First-principles data

[r²SCAN] Nd₂Tb₄O₈(O₂) (space group P1̄, No. 2) (remark: 4f moments left out): net spin moment = 0.00 Bohr magnetons per atom
[r²SCAN] Mg₃ScN₃ (space group R3̄m, No. 166): net spin moment = 0.00 Bohr magnetons per atom
[derived from DFT (r2SCAN)] LiLu(NO₃)₄ (space group P1, No. 1), start: r²SCAN: E_g (r2SCAN starting point of G0W0) = 3.83 eV
[r²SCAN] VMn₃C (space group Pm3̄m, No. 221): mass per unit volume = 6.11 g/cm^3, energy above the convex hull of competing phases = 168 meV atom⁻¹, cohesive energy = 4.48 eV atom⁻¹, D(E_F) = 0.65 per eV per atom
[r²SCAN] GeNbO (space group C2/m, No. 12): net spin moment = 0.00 Bohr magnetons per atom
[r²SCAN] TcTe2O6 (space group I4cm): B_0 = 52 GPa
[r2SCAN+U] SrFe₈Sc₄V₂O₂₄ (space group P3̄m1, No. 164): formation energy = -2.47 eV atom⁻¹
[r2SCAN+rVV10, Reuss's bound at 300 K] Cs2Te (space group Fm-3m): B_R (300 K, r2SCAN) = 10.9 GPa